Calculations on SiClI* dissociation to SiI* + Cl* over Si-terminated HfSi(210) (lattice constants b < c < a) with rev-vdW-DF2 (remark: not checked against measurements) yield a reaction energy with each species adsorbed separately of -0.24 eV. Calculations on a shorted PbZr0.5Ti0.5O3-based FeCAP (P4mm phase, (001) orientation) with Ir(001) electrodes (16 cation planes thick, ending in (Zr,Ti)O2 below and PbO above, ordered alloy, fcc Ir strained to fit the film, abrupt single-domain model, polarized toward the top interface, at the interface that the polarization points away from) with r2SCAN+rVV10 (remark: not checked against measurements) yield an O(film)–Ir(electrode) contacts per unit interface area of 12.6 per nm², a smallest interatomic separation between film-side O and electrode-side Ir of 2.03 Å, an average contact length d_avg from oxygen in the film to iridium in the electrode of 2.03 Å, a Zr(film)–Ir(electrode) contacts per unit interface area of 12.6 per nm², a smallest interatomic separation between film-side Zr and electrode-side Ir of 3.03 Å and an average contact length d_avg from zirconium in the film to iridium in the electrode of 3.04 Å. With HSE06 ΔSCF on r2SCAN geometries, we obtain for an O atom (neighbours Zn at 1.91 Å (which has 4 O), Zn at 1.93 Å (4 O), Zn at 2.02 Å (4 O), Zn at 2.03 Å (4 O)) in Ga-Zn-O in the amorphous phase (Ga:Zn at. ratio 1:2) (defect-free, quenched sample 7) (remark: not checked against measurements; a learned potential made the glass) an O 1s XPS binding energy shift vs. the mean over O atoms in the defect-free film of -0.47 eV. With r2SCAN+rVV10, we obtain for a surface Mo atom (bonded to 2 O and 10 Mo, and to O of the adsorbate; 1.1 Å below the adsorbate-free surface's top heavy atom) beside reacted dicobalt hexacarbonyl tert-butylacetylene (rearranged) on O-covered Mo(110) (0.50 ML, threefold sites, 2×1) (coverage 0.55 per nm²) (remark: other products may be lower) a shortest Mo–O bond of 2.04 Å, a d_max(Mo–O) of 2.08 Å, a smallest bond length d(Mo–Mo) of 2.62 Å, a longest Mo-Mo bond distance of 3.19 Å and a distance from surface Mo to the bonded O atom of the adsorbate of 2.25 Å. With HSE06 + one-dimensional multiphonon theory, we obtain for Cr on Ti's site in tetragonal SrTiO3 (space group I4/mcm) (net spin 1 μB at charge +1 and 2 μB at charge 0) (remark: the carrier changes its orbital on the way; depends on the cell's size; may include a distortion of the host itself; from an extrapolated curve; such values missed their lab check badly, and real capture can be far faster) a hole trapping cross-section at 300 K, direct multiphonon mechanism, trap charge 0 before capture of 7e-15 cm², a hole trapping cross-section at 150 K, direct multiphonon mechanism, trap charge 0 before capture of 1.1e-14 cm², a hole trapping cross-section at 450 K, direct multiphonon mechanism, trap charge 0 before capture of 5.3e-15 cm², a direct multiphonon hole capture coefficient at 300 K for the defect in charge state 0 of 4.6e-08 cm³/s and an Ea of the hole-capture cross-section σp(T) around 300 K (initial charge state q = 0) of -0.02 eV. With PBEsol on r2SCAN geometries, we obtain for Si-site Y in Pd2Si (space group P-62m) (the lowest of the inequivalent sites) (remark: not checked against measurements) a heat of solution of yttrium (references: bulk Y and bulk Si) of 0.61 eV. Calculations on H3PO4-mediated Si–Ge bond hydrolysis in SiH2(OH)–GeH3 (SiGe cluster model) in water (3 further explicit waters, etchant at 1 mol/L, direct path with no adduct) with LC-ωPBE-D3(BJ)/SMD//B3LYP-D4 (remark: this method missed its lab check; the change with temperature is unreliable; ωB97M-V's barriers for Ge and SiGe are far above those from measured etch rates) yield a log10 of the reaction rate per bond in 1/s from the Eyring equation at 80 °C with 1 M etchant of -5.6 and a log10 of the reaction rate per bond in 1/s from the Eyring equation at 160 °C with 1 M etchant of -3.9. Calculations on *IrF6 → *IrF5 + *F on NH*-precovered Ir(211), 7.3 NH* nm⁻² (1.09 nm² cell) with harmonic transition-state theory on r2SCAN+rVV10//rev-vdW-DF2 (remark: the same calculation in rev-vdW-DF2 missed its lab check on clean surfaces' barriers; the layer rearranges into a higher form than its reference, and a lower one may exist; may be too fast, as any rise to the separated fragments isn't counted) yield a log10 of the probability of reaction per impinging gas molecule at 300 °C, provided the layer does not block it of 0.0.